gaseous GaHCl, name: chlorohydridogallium
functional: ωB97M-V//ωB97X-D3(BJ)
Ga 4p component of the MO hosting the attached electron after geometry relaxation of the anion: 37 %
Ga 4s component of the MO hosting the attached electron after geometry relaxation of the anion: 28 %
H 1s component of the MO hosting the attached electron after geometry relaxation of the anion: 21 %
Cl 3p component of the MO hosting the attached electron after geometry relaxation of the anion: 10 %
excess-electron orbital RMS radius (optimised anion): 2.0 angstrom

gaseous GaH2(SiMe3), name: dihydrido(trimethylsilyl)gallium
functional: ωB97M-V//ωB97X-D3(BJ)
Ga 4p component of the MO hosting the attached electron after geometry relaxation of the anion: 78 %
Ga 4s component of the MO hosting the attached electron after geometry relaxation of the anion: 6 %
Si 3p component of the MO hosting the attached electron after geometry relaxation of the anion: 4 %
excess-electron orbital RMS radius (optimised anion): 2.3 angstrom

gaseous GaMe2Br, name: bromodimethylgallium
functional: ωB97M-V//ωB97X-D3(BJ)
Ga 4p component of the MO hosting the attached electron after geometry relaxation of the anion: 42 %
Ga 4s component of the MO hosting the attached electron after geometry relaxation of the anion: 21 %
C 2p component of the MO hosting the attached electron after geometry relaxation of the anion: 10 %
Br 4p component of the MO hosting the attached electron after geometry relaxation of the anion: 7 %
H 1s component of the MO hosting the attached electron after geometry relaxation of the anion: 5 %
portion of the geometry-optimised anion's extra-electron orbital falling outside the shells occupied in the free atoms: 10 %

gaseous GaHFCl, name: chlorofluorohydridogallium
functional: ωB97M-V//ωB97X-D3(BJ)
Ga 4p component of the MO hosting the attached electron after geometry relaxation of the anion: 40 %
Ga 4s component of the MO hosting the attached electron after geometry relaxation of the anion: 27 %
H 1s component of the MO hosting the attached electron after geometry relaxation of the anion: 11 %
Cl 3p component of the MO hosting the attached electron after geometry relaxation of the anion: 10 %
F 2p component of the MO hosting the attached electron after geometry relaxation of the anion: 5 %
portion of the geometry-optimised anion's extra-electron orbital falling outside the shells occupied in the free atoms: 7 %

gaseous GaH2(NMe2), name: (dimethylamido)dihydridogallium
functional: ωB97M-V//ωB97X-D3(BJ)
remark: the ion is at best metastable
Ga 4p component of the MO hosting the attached electron after geometry relaxation of the anion: 65 %
Ga 4s component of the MO hosting the attached electron after geometry relaxation of the anion: 12 %
N 2p component of the MO hosting the attached electron after geometry relaxation of the anion: 9 %
H 1s component of the MO hosting the attached electron after geometry relaxation of the anion: 8 %
portion of the geometry-optimised anion's extra-electron orbital falling outside the shells occupied in the free atoms: 5 %
excess-electron orbital RMS radius (optimised anion): 2.3 angstrom

gaseous GaMe2(NH2), name: amidodimethylgallium
functional: ωB97M-V//ωB97X-D3(BJ)
remark: the ion is at best metastable
Ga 4p component of the MO hosting the attached electron after geometry relaxation of the anion: 41 %
Ga 4s component of the MO hosting the attached electron after geometry relaxation of the anion: 16 %
N 2p component of the MO hosting the attached electron after geometry relaxation of the anion: 8 %
H 1s component of the MO hosting the attached electron after geometry relaxation of the anion: 7 %
C 2p component of the MO hosting the attached electron after geometry relaxation of the anion: 5 %
portion of the geometry-optimised anion's extra-electron orbital falling outside the shells occupied in the free atoms: 20 %

gaseous Ga(NHMe)3, name: tris(methylamido)gallium
functional: ωB97M-V//ωB97X-D3(BJ)
remark: the ion is at best metastable
Ga 4p component of the MO hosting the attached electron after geometry relaxation of the anion: 36 %
N 2p component of the MO hosting the attached electron after geometry relaxation of the anion: 22 %
Ga 4s component of the MO hosting the attached electron after geometry relaxation of the anion: 20 %
H 1s component of the MO hosting the attached electron after geometry relaxation of the anion: 4 %
portion of the geometry-optimised anion's extra-electron orbital falling outside the shells occupied in the free atoms: 13 %
excess-electron orbital RMS radius (optimised anion): 2.4 angstrom

gaseous Ga(SiH3), name: (silyl)gallium
functional: ωB97M-V//ωB97X-D3(BJ)
Ga 4p component of the MO hosting the attached electron after geometry relaxation of the anion: 90 %
H 1s component of the MO hosting the attached electron after geometry relaxation of the anion: 5 %
excess-electron orbital RMS radius (optimised anion): 2.4 angstrom

gaseous GaMe2(SH), name: dimethyl(sulfanyl)gallium
functional: ωB97M-V//ωB97X-D3(BJ)
Ga 4p component of the MO hosting the attached electron after geometry relaxation of the anion: 43 %
Ga 4s component of the MO hosting the attached electron after geometry relaxation of the anion: 20 %
S 3p component of the MO hosting the attached electron after geometry relaxation of the anion: 9 %
C 2p component of the MO hosting the attached electron after geometry relaxation of the anion: 8 %
H 1s component of the MO hosting the attached electron after geometry relaxation of the anion: 6 %
portion of the geometry-optimised anion's extra-electron orbital falling outside the shells occupied in the free atoms: 12 %

gaseous Ga(tBu)3, name: tris(tert-butyl)gallium
functional: ωB97M-V//ωB97X-D3(BJ)
Ga 4p component of the MO hosting the attached electron after geometry relaxation of the anion: 66 %
Ga 4s component of the MO hosting the attached electron after geometry relaxation of the anion: 12 %
C 2p component of the MO hosting the attached electron after geometry relaxation of the anion: 10 %
H 1s component of the MO hosting the attached electron after geometry relaxation of the anion: 5 %
excess-electron orbital RMS radius (optimised anion): 2.2 angstrom

gaseous GaH2(OH), name: dihydrido(hydroxo)gallium
functional: ωB97M-V//ωB97X-D3(BJ)
Ga 4p component of the MO hosting the attached electron after geometry relaxation of the anion: 62 %
Ga 4s component of the MO hosting the attached electron after geometry relaxation of the anion: 15 %
H 1s component of the MO hosting the attached electron after geometry relaxation of the anion: 9 %
O 2p component of the MO hosting the attached electron after geometry relaxation of the anion: 8 %
portion of the geometry-optimised anion's extra-electron orbital falling outside the shells occupied in the free atoms: 6 %
excess-electron orbital RMS radius (optimised anion): 2.1 angstrom

gaseous GaMe2(CH2tBu), name: dimethyl(neopentyl)gallium
functional: ωB97M-V//ωB97X-D3(BJ)
remark: the ion is at best metastable
Ga 4p component of the MO hosting the attached electron after geometry relaxation of the anion: 51 %
Ga 4s component of the MO hosting the attached electron after geometry relaxation of the anion: 15 %
H 1s component of the MO hosting the attached electron after geometry relaxation of the anion: 9 %
C 2p component of the MO hosting the attached electron after geometry relaxation of the anion: 9 %
C 2s component of the MO hosting the attached electron after geometry relaxation of the anion: 4 %
portion of the geometry-optimised anion's extra-electron orbital falling outside the shells occupied in the free atoms: 13 %

gaseous GaMe2(SiH3), name: dimethyl(silyl)gallium
functional: ωB97M-V//ωB97X-D3(BJ)
Ga 4p component of the MO hosting the attached electron after geometry relaxation of the anion: 57 %
Ga 4s component of the MO hosting the attached electron after geometry relaxation of the anion: 13 %
H 1s component of the MO hosting the attached electron after geometry relaxation of the anion: 10 %
portion of the geometry-optimised anion's extra-electron orbital falling outside the shells occupied in the free atoms: 10 %
excess-electron orbital RMS radius (optimised anion): 2.3 angstrom

gaseous GaH2(SMe), name: dihydrido(methanethiolato)gallium
functional: ωB97M-V//ωB97X-D3(BJ)
Ga 4p component of the MO hosting the attached electron after geometry relaxation of the anion: 60 %
Ga 4s component of the MO hosting the attached electron after geometry relaxation of the anion: 15 %
S 3p component of the MO hosting the attached electron after geometry relaxation of the anion: 11 %
H 1s component of the MO hosting the attached electron after geometry relaxation of the anion: 9 %
portion of the geometry-optimised anion's extra-electron orbital falling outside the shells occupied in the free atoms: 6 %
excess-electron orbital RMS radius (optimised anion): 2.2 angstrom

gaseous Ga(tBu)2, name: bis(tert-butyl)gallium
functional: ωB97M-V//ωB97X-D3(BJ)
Ga 4p component of the MO hosting the attached electron after geometry relaxation of the anion: 44 %
Ga 4s component of the MO hosting the attached electron after geometry relaxation of the anion: 22 %
C 2p component of the MO hosting the attached electron after geometry relaxation of the anion: 20 %
H 1s component of the MO hosting the attached electron after geometry relaxation of the anion: 6 %
portion of the geometry-optimised anion's extra-electron orbital falling outside the shells occupied in the free atoms: 4 %
excess-electron orbital RMS radius (optimised anion): 2.3 angstrom

gaseous GaH2(NEtMe), name: (ethylmethylamido)dihydridogallium
functional: ωB97M-V//ωB97X-D3(BJ)
remark: the ion is at best metastable
Ga 4p component of the MO hosting the attached electron after geometry relaxation of the anion: 65 %
Ga 4s component of the MO hosting the attached electron after geometry relaxation of the anion: 12 %
N 2p component of the MO hosting the attached electron after geometry relaxation of the anion: 9 %
H 1s component of the MO hosting the attached electron after geometry relaxation of the anion: 8 %
portion of the geometry-optimised anion's extra-electron orbital falling outside the shells occupied in the free atoms: 5 %
excess-electron orbital RMS radius (optimised anion): 2.3 angstrom